Simulation summary

RhH(PF₃)₃ adsorbed on Rh(111) with an P precoverage of 5.1 nm⁻², A = 1.57 nm² by RPBE//rev-vdW-DF2 (remark: the same calculation in rev-vdW-DF2 missed its lab check on clean surfaces) -> formation energy referenced to solid Rh and gas-phase HF, PH₃ and H₂ -3.83 eV, weakening of adsorption relative to the clean surface (positive if weaker) 1.14 eV